- the product complex of the gas-phase protolysis Ir(CH3O)F5 + CH3OH → Ir(CH3O)2F4 + HF, quartet: ωB97X-D3(BJ) Ir–F distance (bond broken in the reaction) 3.62 Å, bond order (Mayer) of the Ir–F bond broken on going from reactants to products 0.04, H–O distance (bond broken in the reaction) 2.73 Å, bond order (Mayer) of the H–O bond broken on going from reactants to products 0.00, Ir–O separation for the bond created by the reaction 1.89 Å, Mayer bond order for the iridium–oxygen bond established in the course of the reaction 0.99